Relaxed structures from a DFT study of an As vacancy near the interface of Al2O3 on cation-terminated In0.5Ga0.5As(001)

They can include metastable forms and reference structures, such as a clean host or a free molecule. Learned potentials proposed many of the starting structures, and made any amorphous part.

A periodic cell (Al116As95Ga56H4In56O196, charge +1), relaxed in HSE06:
523
Lattice="11.849 11.7451 0 -11.849 11.7451 0 0.4268 0.5867 31.418" pbc="T T T"
In -5.333 5.638 0.026
In -5.327 17.39 0.022
Ga -2.755 3.142 0.088
O -3.998 10.578 0.128
O 7.871 10.592 0.123
In -11.355 11.865 0.061
In 0.497 11.859 0.068
Ga -2.759 14.888 0.086
Ga 2.664 3.322 0.231
Ga 2.671 15.072 0.234
In -0.423 6.615 0.27
In -0.418 18.384 0.282
In -5.711 11.808 0.459
In 6.156 11.814 0.459
Ga -8.923 9.19 0.848
Ga 2.933 9.179 0.845
Ga -2.886 9.271 0.834
Ga 8.978 9.286 0.838
As 4.4 4.757 1.522
As 4.401 16.505 1.536
As -1.586 4.727 1.663
As -4.202 13.559 1.665
As 7.662 13.563 1.672
As -1.577 16.473 1.656
As -4.314 7.463 1.761
As 1.557 7.481 1.824
As -10.153 13.425 1.828
As 1.697 13.426 1.824
As -4.3 19.214 1.753
As -1.303 10.78 1.87
As 10.557 10.795 1.879
As 1.546 19.261 1.858
As 4.447 10.642 2.01
As -7.419 10.653 2.026
In 0.06 3.233 3.107
In -5.921 15.026 3.082
In 0.063 14.98 3.111
In 5.956 15.037 3.089
Ga 3.122 6.102 3.188
Ga -2.821 12.117 3.225
Ga 9.049 12.129 3.241
Ga 3.115 17.859 3.197
Ga -2.948 6.087 3.26
In -5.842 8.977 3.278
In 6.031 8.984 3.273
In 0.089 9.126 3.298
Ga -2.932 17.839 3.251
Ga -8.837 12.12 3.42
Ga 3.036 12.121 3.389
In 0.101 20.928 3.351
As 1.699 4.651 4.631
As -4.212 10.553 4.63
As 7.658 10.554 4.633
As 1.705 16.389 4.63
As -1.509 1.874 4.734
As -4.297 4.642 4.723
As -7.508 7.631 4.741
As -1.538 7.601 4.683
As 4.366 7.618 4.729
As -1.522 13.598 4.709
As 4.487 13.57 4.722
As -4.3 16.374 4.689
As -1.521 19.35 4.684
As 1.692 10.576 4.766
As -7.391 13.583 4.75
As -10.175 10.634 4.87
In 0.079 6.108 6.099
In 6.035 6.174 6.137
Ga -2.891 9.092 6.143
Ga 8.999 9.112 6.142
In -5.811 12.008 6.128
In 6.07 12.023 6.126
In 0.126 17.89 6.105
Ga 3.001 3.235 6.191
Ga -2.878 3.251 6.232
In -5.87 6.155 6.158
Ga -8.816 9.118 6.247
Ga 3.067 9.146 6.188
In 0.056 12.073 6.153
Ga -2.9 14.982 6.196
Ga 3.057 14.981 6.166
In 0.071 0.45 6.277
As 4.437 4.676 7.635
As 7.621 7.645 7.619
As -4.284 7.651 7.611
As 1.621 7.671 7.579
As -1.523 10.566 7.607
As 4.454 10.589 7.635
As 10.343 10.592 7.631
As -4.246 13.474 7.647
As 1.684 13.505 7.625
As -1.486 16.448 7.612
As 4.405 16.438 7.647
As -1.467 4.706 7.688
As -7.431 10.611 7.657
As 7.612 13.491 7.659
As 1.666 19.354 7.65
As 1.621 1.965 7.835
Ga 3.322 6.469 8.792
Ga -2.883 6.2 9.056
In -5.866 9.101 9.114
In 0.025 9.101 9.118
In 6.057 9.134 9.095
Ga -2.868 12.011 9.111
Ga 3.054 12.041 9.09
Ga -8.85 12.062 9.096
Ga 9.008 12.055 9.115
In -5.787 14.986 9.125
In 0.086 14.965 9.098
In 6.011 14.975 9.109
Ga -2.829 17.929 9.068
Ga 3.044 17.893 9.106
In 0.066 20.842 9.087
In 0.175 3.606 9.492
As -4.217 4.701 10.55
As 1.661 10.558 10.533
As -1.468 1.797 10.578
As -1.473 7.542 10.579
As 4.457 7.615 10.589
As -4.206 10.505 10.569
As -10.187 10.561 10.556
As 7.638 10.572 10.593
As -7.393 13.477 10.557
As -1.486 13.472 10.574
As 4.409 13.504 10.567
As -4.17 16.446 10.551
As 1.664 16.449 10.569
As 4.423 19.333 10.578
As -1.493 19.361 10.584
In 0.186 5.751 11.686
In 6.099 6.132 12.041
Ga -2.853 9.003 12.039
Ga 2.949 9.025 11.978
Ga 8.963 9.049 12.043
In -5.748 12.007 12.043
In 6.015 12.04 12.024
In 11.899 11.993 12.037
Ga -2.823 14.969 12.03
Ga 3.029 14.979 12.011
Ga 8.969 14.956 12.043
Ga 3.008 20.789 11.982
In -5.799 6.137 12.059
In 0.095 12.001 12.068
In 0.1 17.902 12.082
Ga -8.547 14.662 12.32
As 1.594 7.434 13.342
As -7.439 10.507 13.365
As 4.367 10.485 13.351
As -1.461 4.653 13.486
As 4.456 4.684 13.501
As -1.516 10.476 13.486
As 10.313 10.497 13.509
As -4.196 13.543 13.494
As 7.591 13.538 13.497
As 1.655 13.555 13.49
As 4.419 16.41 13.487
As 1.603 1.756 13.552
As -4.193 7.57 13.571
As -1.473 16.405 13.55
As -4.203 19.333 13.581
As 1.67 19.393 13.56
Ga -8.756 11.971 14.809
Ga 3.061 11.997 14.769
Ga 3.006 6.121 14.92
In -0.018 8.886 14.941
In -5.847 9.126 14.89
In 5.974 9.144 14.885
Ga -2.837 12.016 14.907
Ga 8.97 12.039 14.899
Ga 3.061 17.865 14.948
Ga -2.802 6.059 15.043
In -5.833 14.924 15.026
In 5.957 14.94 15.008
In 0.043 3.26 15.114
In 0.095 14.972 15.095
Ga -2.82 17.817 15.077
In -0.039 20.744 15.058
As 1.567 10.645 16.167
As -10.254 10.688 16.245
As 4.482 7.559 16.35
As -4.393 10.758 16.308
As 7.438 10.76 16.311
As -7.321 13.221 16.344
As 4.507 13.208 16.335
As 4.52 19.306 16.383
As 1.761 4.698 16.495
As -1.466 13.344 16.484
As 10.366 13.339 16.488
As -4.196 16.297 16.54
As 7.657 16.278 16.505
As 1.768 16.448 16.497
As -1.439 7.431 16.652
As -1.453 19.193 16.681
Ga 2.89 9.048 17.402
Ga 2.916 20.783 17.425
Ga -3.072 9.104 17.485
Ga 8.752 9.107 17.496
Ga 3.076 14.644 17.641
Ga -8.766 14.652 17.642
In -5.407 6.434 17.795
In 6.394 6.45 17.794
In 0.413 0.51 18.02
In 0.423 12.223 17.997
Ga -2.964 14.555 18.015
Ga 8.866 14.564 18.009
O 1.537 7.992 18.165
O 1.54 19.742 18.165
In 0.494 6.193 18.312
In -5.738 12.127 18.299
In 6.091 12.138 18.292
In 0.507 17.934 18.315
O -4.442 8.151 18.383
O 7.365 8.163 18.38
O 1.63 2.128 18.588
O 1.624 13.853 18.584
O -3.985 13.233 18.932
O 7.852 13.234 18.929
O -7.499 15.077 18.949
O 4.346 15.075 18.947
H -2.214 3.713 19.023
H -2.2 15.46 19.022
O -8.994 10.008 19.094
O 2.836 10.021 19.075
O 8.768 10.148 19.117
O -3.068 10.153 19.105
O 3.394 6.017 19.516
O 3.39 17.764 19.516
Al 1.382 8.984 19.593
O -7.476 12.444 19.599
O 4.359 12.448 19.6
Al 1.385 20.73 19.598
O -6.079 10.257 19.666
O 5.75 10.258 19.669
O 0.745 4.626 19.761
Al 4.598 4.834 19.799
Al -4.592 9.287 19.751
O -0.309 9.344 19.849
Al 7.236 9.293 19.755
O 0.745 16.362 19.762
Al 4.595 16.58 19.792
O -5.765 17.577 19.782
O 6.086 17.573 19.78
O -0.308 21.088 19.849
O -0.185 11.771 19.92
O 11.663 11.771 19.934
Al 1.181 2.961 20.078
Al -1.632 10.636 20.124
Al 10.214 10.634 20.129
Al -7.771 10.786 20.149
Al 4.061 10.79 20.14
Al 1.178 14.694 20.073
O -0.036 6.957 20.461
O -0.031 18.699 20.461
Al -7.437 13.991 20.584
Al 4.405 13.992 20.583
O -0.352 2.501 20.82
Al -3.802 13.221 20.757
Al 8.041 13.22 20.754
O -0.353 14.242 20.826
O 2.303 8.321 20.946
O -5.539 13.954 20.899
O 6.304 13.952 20.9
Al 3.128 6.81 20.997
Al 3.128 18.554 21
O 2.299 20.062 20.953
O 2.633 2.934 21.09
O -2.244 12.228 21.111
O 9.601 12.229 21.113
O 2.63 14.676 21.088
Al 0.487 5.515 21.246
O -4.623 8.202 21.185
O 7.225 8.205 21.188
Al 0.49 17.254 21.245
Al -0.809 8.339 21.336
Al -0.805 20.082 21.337
Al -5.619 6.707 21.351
Al 6.231 6.709 21.354
O -2.232 9.525 21.394
O -7.061 15.765 21.38
O 4.784 15.767 21.376
O -2.225 21.27 21.4
O -3.243 14.839 21.499
O 8.602 14.839 21.496
Al -0.392 12.581 21.616
Al 11.454 12.587 21.626
O -8.621 10.621 21.795
O 3.217 10.624 21.788
Al -1.52 3.282 21.942
O -4.466 11.936 21.928
O 7.379 11.934 21.928
Al -1.517 15.027 21.949
Al -5.101 15.43 21.91
Al 6.741 15.431 21.909
O 2.151 5.661 21.988
O 4.585 6.926 21.98
O 2.152 17.403 21.989
O 4.586 18.672 21.979
O -0.857 4.907 22.231
O -7.504 12.937 22.171
O 4.341 12.938 22.174
O -0.854 16.652 22.233
O -4.88 17.181 22.348
O 6.965 17.181 22.349
Al 3.101 4.084 22.438
O -10.567 12.669 22.382
O 1.279 12.671 22.382
Al 3.099 15.827 22.437
O -1.918 7.388 22.466
Al -3.321 8.546 22.487
O 0.375 9.04 22.522
Al 2.19 9.251 22.463
O -1.916 19.131 22.467
Al -3.318 20.292 22.488
O 0.376 20.786 22.524
Al 2.192 20.995 22.467
Al -5.825 12.835 22.619
Al 6.02 12.835 22.617
Al -2.829 11.492 22.804
Al 9.016 11.493 22.805
Al -8.943 12.108 22.816
Al 2.902 12.109 22.816
O -0.945 11.429 23.002
O 10.902 11.431 23.009
O -0.806 2.318 23.249
O -0.807 14.07 23.261
O -5.282 14.437 23.357
O 6.563 14.438 23.356
Al -1.535 6.03 23.489
Al -1.53 17.774 23.49
O 1.639 3.747 23.606
O 2.919 8.101 23.623
O 1.64 15.491 23.609
O 2.919 19.844 23.627
O 4.19 4.761 23.693
O -3.262 9.958 23.654
O 8.586 9.958 23.655
O 4.19 16.505 23.692
Al 1.071 2.06 23.784
Al 3.84 6.564 23.797
O -4.216 7.688 23.827
Al -0.007 10.219 23.805
Al 1.065 13.806 23.786
Al 3.841 18.307 23.797
O -4.214 19.431 23.827
Al -0.008 21.963 23.807
Al -4.534 5.985 24.035
O -2.963 12.899 23.957
O 8.882 12.904 23.955
Al -4.525 17.728 24.033
O 1.826 10.328 24.053
O 1.826 22.072 24.056
O -2.865 5.179 24.239
O -2.86 16.921 24.24
O -0.064 6.36 24.438
O -5.634 12.208 24.384
O 6.212 12.209 24.384
O -9.018 13.032 24.354
O 2.827 13.029 24.357
O -0.062 18.103 24.444
Al -4.468 13.518 24.596
Al 7.377 13.52 24.596
Al 1.217 5.109 24.723
O 5.302 6.813 24.74
Al 1.219 16.852 24.728
O 5.306 18.557 24.739
Al -1.507 13.439 24.918
Al 10.343 13.435 24.91
Al -3.642 8.944 25.088
Al 8.208 8.943 25.089
Al 2.433 8.977 25.084
Al 2.434 20.721 25.087
O 0.272 1.464 25.233
O 2.661 5.943 25.245
O -0.792 9.563 25.232
O 0.271 13.207 25.236
Al -6.782 16.428 25.243
Al 5.064 16.424 25.244
O -5.019 16.541 25.241
O 6.828 16.538 25.241
O 2.665 17.684 25.25
O -0.791 21.305 25.234
O -5.463 9.554 25.399
O 6.386 9.554 25.397
O -2.345 7.571 25.546
O -2.344 19.314 25.548
Al -3.285 4.15 25.715
Al -0.416 7.775 25.698
Al -3.284 15.895 25.72
Al -0.415 19.518 25.702
O -1.582 3.369 25.789
O -1.581 15.115 25.799
Al -6.423 8.165 25.893
Al 5.426 8.166 25.892
Al -5.734 11.237 25.867
Al 6.114 11.236 25.866
Al -8.125 13.229 25.88
Al 3.722 13.225 25.881
O -7.205 14.799 25.966
O 4.643 14.796 25.968
O -3.979 14.269 26.054
O 7.869 14.27 26.055
O 1.277 8.319 26.203
O 3.757 8.768 26.206
O 1.278 20.062 26.206
O 3.758 20.511 26.208
O 1.06 4.319 26.308
O -2.068 12.257 26.295
O 9.782 12.256 26.287
O 1.062 16.062 26.314
O -7.234 11.837 26.545
O 4.614 11.834 26.546
O -3.223 9.708 26.681
O 8.626 9.707 26.681
Al -1.53 10.515 26.691
Al 10.32 10.514 26.691
Al 0.768 1.063 26.838
Al 0.769 12.808 26.841
O 4.553 5.38 26.908
O 4.556 17.123 26.91
Al 2.644 5.12 27.012
Al 2.644 16.865 27.018
Al -0.4 3.678 27.091
O -0.685 6.583 27.052
Al -2.448 6.666 27.052
O -5.255 7.484 27.087
O 6.594 7.486 27.087
O 0.277 11.19 27.06
O -9.427 13.248 27.118
O 2.423 13.247 27.122
Al -0.399 15.423 27.099
O -0.684 18.328 27.059
Al -2.447 18.411 27.055
O 0.277 22.936 27.059
O -4.868 12.064 27.222
O 6.981 12.064 27.218
O -3.108 5.06 27.254
O -3.111 16.808 27.256
Al -3.36 13.047 27.382
Al 8.491 13.043 27.375
Al 2.63 8.11 27.587
Al 2.629 19.854 27.591
Al -6.977 15.433 27.732
Al 4.875 15.43 27.733
O -0.266 2.084 27.874
O -0.266 13.826 27.88
O 1.947 6.469 27.977
Al -4.189 8.852 28.025
Al 7.661 8.852 28.025
O 1.947 18.213 27.982
Al 5.617 6.351 28.129
Al 5.619 18.094 28.13
O 3.121 3.828 28.204
O -0.997 9.469 28.207
O 3.125 15.572 28.209
O -0.997 21.215 28.209
Al 0.289 6.221 28.443
O 4.191 7.583 28.402
O 6.096 9.72 28.449
Al -6.411 12.145 28.354
Al 5.441 12.141 28.354
O 4.191 19.327 28.405
O -2.961 7.479 28.462
O -5.752 9.716 28.454
O -6.918 13.868 28.475
O 4.934 13.864 28.476
O -3.07 14.44 28.531
O 8.797 14.435 28.53
O -5.573 16.384 28.478
O 6.282 16.379 28.476
Al 0.288 17.967 28.452
O -2.959 19.226 28.465
Al 0.396 10.424 28.609
Al 0.393 22.175 28.611
O -0.075 4.511 28.684
O 1.991 9.543 28.678
Al -8.747 13.72 28.75
Al -3.834 15.989 28.721
Al 8.022 15.984 28.72
O -0.074 16.256 28.691
O 1.989 21.289 28.679
O 9.256 12.082 28.839
Al 3.103 13.72 28.753
O -2.594 12.088 28.852
O -8.112 11.923 29.138
O 3.739 11.922 29.141
Al -1.235 13.143 29.24
Al 10.602 13.154 29.232
Al -1.833 8.49 29.449
Al -6.631 8.577 29.429
Al 5.22 8.58 29.424
O -3.375 9.527 29.5
O 8.471 9.524 29.503
Al -1.832 20.237 29.452
O -0.378 7.204 29.677
Al -8.795 10.492 29.749
O -0.057 11.773 29.724
O -0.378 18.95 29.687
O -0.064 23.527 29.721
O -5.659 7.117 29.76
O 6.191 7.122 29.758
Al 3.054 10.491 29.751
Al -3.774 11.174 29.778
Al 8.081 11.174 29.775
O -5.323 12.052 29.839
O 6.532 12.052 29.839
O 1.743 2.148 29.919
O 1.743 13.89 29.921
Al 0.652 3.546 30.015
Al 0.654 15.29 30.022
O -3.53 4.759 30.445
O -3.532 16.509 30.446
O -0.948 2.692 30.562
O -7.649 9.396 30.582
O 4.202 9.395 30.577
O -0.949 14.434 30.565
H -7.696 15.023 30.69
H 4.159 15.026 30.693
O 1.493 4.655 31.073
O 1.498 16.399 31.076
O -1.399 8.796 31.182
O -9.685 10.797 31.234
O 2.168 10.792 31.239
O -1.39 20.559 31.181
